Computed values

Q: What does DFT (r2SCAN) give for a (11-23) slab of rhombohedral Ti2Mo4CoAl (R-3m, no. 166)?
A: The work function is 4.2 eV.

Task: estimate the r²SCAN+U result for orthorhombic CuTi11O24 (Immm, no. 71).
Answer: calculated bandgap energy 0.0 eV

Task: estimate the r²SCANh result for triclinic CuV2O5 (P-1, no. 2) (remark: the magnetic order is undecided).
Answer: maximum atomic magnetic moment μ_max 0.74 μB and spontaneous magnetization 0.13 T

Task: estimate the the study of doping limits (r²SCAN, against HSE06's band edges) result for tetragonal AgZn2AlTe4 (I-42m, no. 121).
Answer: p-type doping limit relative to the valence band maximum 0.24 eV, E_CBM − E_pin for n-type doping 0.78 eV and lower of the n-type and p-type doping limits 0.24 eV